{"formula": "monoclinic Cr2P2O7 (chromium(II) diphosphate)", "sg": "C2/m", "xc": "r²SCAN+U", "gap slope with pressure [meV/GPa]": -78.0, "calculated gap slope with log volume [eV]": 6.05, "calculated least direct gap slope with log volume [eV]": 5.53, "log moment slope with log volume": 0.08, "hydrostatic bulk modulus [GPa]": 77.6}